Calculations on orthorhombic SrCo2Sn8 [Cccm, orthorhombic] with r2SCAN meta-GGA yield a Sr 4d PDOS at EF (states/eV/Sr atom) of 0.32, a Co 3d PDOS at EF (states/eV/Co atom) of 0.75, a Sn 5s PDOS at EF (states/eV/Sn atom) of 0.069 and a Sn 5p PDOS at EF (states/eV/Sn atom) of 0.30.
Calculations on tetragonal MnPt3 [I4/mmm, tetragonal] with r2SCAN meta-GGA yield a Mn 3d PDOS at EF (states/eV/Mn atom) of 0.35 and a Pt 5d PDOS at EF (states/eV/Pt atom) of 1.15.
Calculations on orthorhombic YRuGe [Pnma, orthorhombic] with r2SCAN meta-GGA yield an Y 4d PDOS at EF (states/eV/Y atom) of 0.72, a Ru 4d PDOS at EF (states/eV/Ru atom) of 0.93, a Ge 4s PDOS at EF (states/eV/Ge atom) of 0.024 and a Ge 4p PDOS at EF (states/eV/Ge atom) of 0.50.
Calculations on tetragonal Sc2FeRuRh4B2 [P4/mbm, tetragonal] with r2SCAN meta-GGA yield a Sc 3d PDOS at EF (states/eV/Sc atom) of 0.25, a Fe 3d PDOS at EF (states/eV/Fe atom) of 0.11, a Ru 4d PDOS at EF (states/eV/Ru atom) of 0.21, a Rh 4d PDOS at EF (states/eV/Rh atom) of 0.19 and a B 2p PDOS at EF (states/eV/B atom) of 0.12.
Calculations on tetragonal BaRuSn4 [I4/mcm, tetragonal] with r2SCAN meta-GGA yield a Ba 5d PDOS at EF (states/eV/Ba atom) of 0.23, a Ru 4d PDOS at EF (states/eV/Ru atom) of 0.52, a Sn 5s PDOS at EF (states/eV/Sn atom) of 0.024 and a Sn 5p PDOS at EF (states/eV/Sn atom) of 0.13.
With r²SCAN+rVV10, we obtain for tetragonal La4Bi4O3S8F [I-42m, tetragonal] a F 2p PDOS at EF (states/eV/F atom) of 0.002.
With r2SCAN meta-GGA, we obtain for monoclinic La3AgAl [C2/m, monoclinic] a La 5d PDOS at EF (states/eV/La atom) of 1.04, a La 4f PDOS at EF (states/eV/La atom) of 0.11, an Ag 4d PDOS at EF (states/eV/Ag atom) of 0.076 and an Al 3p PDOS at EF (states/eV/Al atom) of 0.32.
Calculations on monoclinic Au2TeSe [Cm, monoclinic] with r²SCAN+rVV10 yield an Au 5d PDOS at EF (states/eV/Au atom) of 0.063, a Te 5s PDOS at EF (states/eV/Te atom) of 0.007, a Te 5p PDOS at EF (states/eV/Te atom) of 0.25 and a Se 4p PDOS at EF (states/eV/Se atom) of 0.19.
With r2SCAN meta-GGA, we obtain for tetragonal Nb5Fe4Si4 [I4/m, tetragonal] a Nb 4d PDOS at EF (states/eV/Nb atom) of 0.56, a Fe 3d PDOS at EF (states/eV/Fe atom) of 0.53 and a Si 3p PDOS at EF (states/eV/Si atom) of 0.11.
Calculations on hexagonal Y3Au2Al3 [P-62m, hexagonal] with r2SCAN meta-GGA yield an Y 4d PDOS at EF (states/eV/Y atom) of 0.75, an Au 5d PDOS at EF (states/eV/Au atom) of 0.076 and an Al 3p PDOS at EF (states/eV/Al atom) of 0.45.
With r2SCAN meta-GGA, we obtain for rhombohedral BaIr2Zn [R-3m, rhombohedral] a Ba 5d PDOS at EF (states/eV/Ba atom) of 0.082, an Ir 5d PDOS at EF (states/eV/Ir atom) of 1.16 and a Zn 3d PDOS at EF (states/eV/Zn atom) of 0.032.
Calculations on tetragonal CaMg4 [I4/m, tetragonal] with r2SCAN meta-GGA yield a Ca 3d PDOS at EF (states/eV/Ca atom) of 0.68.
Calculations on hexagonal La3Pd2PtIn3 [P-62m, hexagonal] with r2SCAN meta-GGA yield a La 5d PDOS at EF (states/eV/La atom) of 1.08, a La 4f PDOS at EF (states/eV/La atom) of 0.16, a Pd 4d PDOS at EF (states/eV/Pd atom) of 0.17, a Pt 5d PDOS at EF (states/eV/Pt atom) of 0.37, an In 5s PDOS at EF (states/eV/In atom) of 0.037 and an In 5p PDOS at EF (states/eV/In atom) of 0.98.
With r2SCAN meta-GGA, we obtain for tetragonal Ag4CuF5 [I4/m, tetragonal] an Ag 4d PDOS at EF (states/eV/Ag atom) of 0.048, a Cu 3d PDOS at EF (states/eV/Cu atom) of 0.79 and a F 2p PDOS at EF (states/eV/F atom) of 0.080.
Calculations on trigonal TiNb3V8 [P3m1, trigonal] with r2SCAN meta-GGA yield a Ti 3d PDOS at EF (states/eV/Ti atom) of 1.36, a Nb 4d PDOS at EF (states/eV/Nb atom) of 0.66 and a V 3d PDOS at EF (states/eV/V atom) of 1.08.
With r2SCAN meta-GGA, we obtain for tetragonal La2RuPt3Si4 [P-4m2, tetragonal] a La 5d PDOS at EF (states/eV/La atom) of 0.53, a La 4f PDOS at EF (states/eV/La atom) of 0.060, a Ru 4d PDOS at EF (states/eV/Ru atom) of 0.41, a Pt 5d PDOS at EF (states/eV/Pt atom) of 0.13 and a Si 3p PDOS at EF (states/eV/Si atom) of 0.23.
With r2SCAN meta-GGA, we obtain for tetragonal Y2Pd3AgSi4 [P-4m2, tetragonal] an Y 4d PDOS at EF (states/eV/Y atom) of 0.54, a Pd 4d PDOS at EF (states/eV/Pd atom) of 0.17, an Ag 4d PDOS at EF (states/eV/Ag atom) of 0.088 and a Si 3p PDOS at EF (states/eV/Si atom) of 0.32.
With r2SCAN meta-GGA, we obtain for monoclinic LaMoON2 [P21/c, monoclinic] a La 5d PDOS at EF (states/eV/La atom) of 0.042, a La 4f PDOS at EF (states/eV/La atom) of 0.025, a Mo 4d PDOS at EF (states/eV/Mo atom) of 0.42, an O 2p PDOS at EF (states/eV/O atom) of 0.025 and a N 2p PDOS at EF (states/eV/N atom) of 0.082.
Calculations on Re6RhPt [P-6m2] with r2SCAN meta-GGA yield a Re 5d PDOS at EF (states/eV/Re atom) of 0.49, a Rh 4d PDOS at EF (states/eV/Rh atom) of 0.38 and a Pt 5d PDOS at EF (states/eV/Pt atom) of 0.18.
With r2SCAN meta-GGA, we obtain for monoclinic LaPd3Si2 [C2/m, monoclinic] a La 5d PDOS at EF (states/eV/La atom) of 0.56, a La 4f PDOS at EF (states/eV/La atom) of 0.072, a Pd 4d PDOS at EF (states/eV/Pd atom) of 0.26 and a Si 3p PDOS at EF (states/eV/Si atom) of 0.46.
Calculations on BaLaN4 [C2] with r2SCAN meta-GGA yield a Ba 5d PDOS at EF (states/eV/Ba atom) of 0.20, a La 5d PDOS at EF (states/eV/La atom) of 0.25, a La 4f PDOS at EF (states/eV/La atom) of 0.27 and a N 2p PDOS at EF (states/eV/N atom) of 0.59.
With r2SCAN meta-GGA, we obtain for tetragonal MnIrPtGa [I-4m2, tetragonal] a Mn 3d PDOS at EF (states/eV/Mn atom) of 0.15, an Ir 5d PDOS at EF (states/eV/Ir atom) of 0.26, a Pt 5d PDOS at EF (states/eV/Pt atom) of 0.14, a Ga 4s PDOS at EF (states/eV/Ga atom) of 0.011 and a Ga 4p PDOS at EF (states/eV/Ga atom) of 0.13.
Calculations on tetragonal LiEuCo4P4 [P4/mmm, tetragonal] with r2SCAN meta-GGA yield a Eu 5d PDOS at EF (states/eV/Eu atom) of 0.47, a Eu 4f PDOS at EF (states/eV/Eu atom) of 0.66, a Co 3d PDOS at EF (states/eV/Co atom) of 0.77 and a P 3p PDOS at EF (states/eV/P atom) of 0.28.
Calculations on tetragonal RuPd8 [I4/mmm, tetragonal] with r2SCAN meta-GGA yield a Ru 4d PDOS at EF (states/eV/Ru atom) of 0.64 and a Pd 4d PDOS at EF (states/eV/Pd atom) of 0.87.
With r2SCAN meta-GGA, we obtain for orthorhombic MnFeAl2 [Pmm2, orthorhombic] a Mn 3d PDOS at EF (states/eV/Mn atom) of 0.63, a Fe 3d PDOS at EF (states/eV/Fe atom) of 0.60 and an Al 3p PDOS at EF (states/eV/Al atom) of 0.20.
Calculations on hexagonal Hf4ZnGeC2 [P-6m2, hexagonal] with r2SCAN meta-GGA yield a Hf 5d PDOS at EF (states/eV/Hf atom) of 0.58, a Zn 3d PDOS at EF (states/eV/Zn atom) of 0.017, a Ge 4s PDOS at EF (states/eV/Ge atom) of 0.008, a Ge 4p PDOS at EF (states/eV/Ge atom) of 0.12 and a C 2p PDOS at EF (states/eV/C atom) of 0.069.
Calculations on Zn4GaSn [F-43m] with r2SCAN meta-GGA yield a Zn 3d PDOS at EF (states/eV/Zn atom) of 0.010, a Ga 4s PDOS at EF (states/eV/Ga atom) of 0.098, a Ga 4p PDOS at EF (states/eV/Ga atom) of 0.38, a Sn 5s PDOS at EF (states/eV/Sn atom) of 0.080 and a Sn 5p PDOS at EF (states/eV/Sn atom) of 0.35.
Calculations on tetragonal Sc3Pd2Ag [P4/mmm, tetragonal] with r2SCAN meta-GGA yield a Sc 3d PDOS at EF (states/eV/Sc atom) of 0.78, a Pd 4d PDOS at EF (states/eV/Pd atom) of 0.18 and an Ag 4d PDOS at EF (states/eV/Ag atom) of 0.074.
With r2SCAN meta-GGA, we obtain for orthorhombic CuAu4Sn [Pmmm, orthorhombic] a Cu 3d PDOS at EF (states/eV/Cu atom) of 0.12, an Au 5d PDOS at EF (states/eV/Au atom) of 0.077, a Sn 5s PDOS at EF (states/eV/Sn atom) of 0.092 and a Sn 5p PDOS at EF (states/eV/Sn atom) of 0.34.
Calculations on trigonal Y3SbTe2 [P-3m1, trigonal] with r²SCAN+rVV10 yield an Y 4d PDOS at EF (states/eV/Y atom) of 0.80, a Sb 5s PDOS at EF (states/eV/Sb atom) of 0.005, a Sb 5p PDOS at EF (states/eV/Sb atom) of 0.092, a Te 5s PDOS at EF (states/eV/Te atom) of 0.007 and a Te 5p PDOS at EF (states/eV/Te atom) of 0.081.
With r2SCAN meta-GGA, we obtain for orthorhombic Sc7Ir2Se2 [Imm2, orthorhombic] a Sc 3d PDOS at EF (states/eV/Sc atom) of 0.63, an Ir 5d PDOS at EF (states/eV/Ir atom) of 0.16 and a Se 4p PDOS at EF (states/eV/Se atom) of 0.019.
With r2SCAN meta-GGA, we obtain for Sr2Au3Al4Ge [P-4m2] a Sr 4d PDOS at EF (states/eV/Sr atom) of 0.49, an Au 5d PDOS at EF (states/eV/Au atom) of 0.083, an Al 3p PDOS at EF (states/eV/Al atom) of 0.43, a Ge 4s PDOS at EF (states/eV/Ge atom) of 0.071 and a Ge 4p PDOS at EF (states/eV/Ge atom) of 0.29.